r2SCAN gives a (110)-oriented Rb₂KRhF₆ surface in Fm3̄m, cubic (12.6 Å film) an E_vac − E_VBM of 4.78 eV.
optB88-vdW gives ZrTiTaGe₂ in Cmmm, orthorhombic a density of states within about 0.4 eV of the Fermi energy of 0.550 states/eV per atom and a mixing enthalpy with respect to P4/mbm Ti₂TaGe₂ and P4/mbm Zr₂TaGe₂ of 18.33 meV atom⁻¹.
MACE-MPA-0 (machine-learned potential) gives a Ga atom occupying a Sn lattice site (GaSn) (site 2 of 4) in La₃Ru₂Sn₇ in P2/m, monoclinic (1 in 14) a substitution energy E_sub of 0.01 eV.
r2SCAN gives a Cl atom occupying a Se lattice site (ClSe) in La₂RhSe in R3̄m, rhombohedral (1 in 7) a density of states within about 0.4 eV of the Fermi energy of 0.524 states/eV per atom.
PBEsol gives Ni₄In₆BiSb in Amm2, orthorhombic a formation energy of -0.13 eV atom⁻¹.
PBEsol predicts that a Sn atom occupying an Al lattice site (SnAl) (6-fold site) in Y₃Ag₂Al₇ in C2/m, monoclinic (1 in 21) has a density of states within about 0.4 eV of the Fermi energy of 0.347 states/eV per atom.
BEEF-vdW gives a (010)-oriented Sc₅As₄Se surface in Immm, orthorhombic (5.4 Å film) a density of states within about 0.2 eV of the Fermi energy of 0.395 states/eV per atom.
r2SCAN+rVV10 predicts that a neutral Nb vacancy (VNb) in HfNbTe₄ in P3̄m1, trigonal (24-atom cell, from the pure elements) (remark: doubtful: it includes the strain energy of another functional's geometry) has an energy of formation of 2.44 eV.
r2SCAN+D3(BJ)-ATM gives a Si atom occupying a Se lattice site (SiSe) (6-fold site) in Sb₂Se₂Te in R3m, rhombohedral (1 in 14) a calculated maximum gap around the Fermi energy of 0.465 eV and a calculated gap between the highest occupied and lowest unoccupied levels of 0.000 eV.
HSE06+BSE gives TeP₂O₆F₂ in P3̄, trigonal a ground-state direct-exciton binding energy of 0.912 eV, an optical gap (lowest bright exciton) of 4.226 eV and a refractive index n at 589 nm with electron-hole interaction of 1.918.
LDA gives La₈Sb₃As₂S₃ in C2/m, monoclinic a formation energy of -1.68 eV atom⁻¹.
MS0 gives a Cd atom occupying an In lattice site (CdIn) (6-fold site) in SrIn₅ in F4̄3m, cubic (1 in 20) (remark: doubtful: it includes the strain energy of another functional's geometry) a substitution energy E_sub of 0.02 eV.
rev-vdW-DF2 predicts that Cd substituting for Au in CaPd2Au4 in I4/mmm (1 in 16) (remark: doubtful: it includes the strain energy of another functional's geometry) has a substitution energy E_sub of -0.21 eV.
HSE06 predicts that a (112̄0)-oriented SrBeAsH surface in P3m1, trigonal (5.9 Å film) has a surface energy γ of 0.81 J/m².
PBEsol predicts that a S atom occupying a Cl lattice site (SCl) in Rb₂ZrClBr₅ in I4mm, tetragonal (1 in 4) (remark: doubtful: the cell's symmetry or starting geometry may have kept it from a lower structure) has a substitution energy E_sub of 2.96 eV.
PBEsol predicts that a (110) slab of Ir₂Co (about 9 Å thick ({100} on the underlying cubic axes), with Rh for the outermost Co) has a density of states within about 0.2 eV of the Fermi energy of 1.277 states/eV per atom, a spin polarisation in the vicinity of the Fermi level of -3.39 % and a largest atomic spin magnetic moment of 1.052 μB.